Simulation summary

Crystal  Space group  Functional  Result
Zr4GaSe4S4  F-43m, No. 216  PBE  ΔEf -1.31 eV per atom
Al5Ga3Cd4S16  I-4, No. 82  r2SCANh  calculated Eg (direct) 3.85 eV; ρ 3.41 g/cm3; energy above the convex hull of competing phases 2 meV atom⁻¹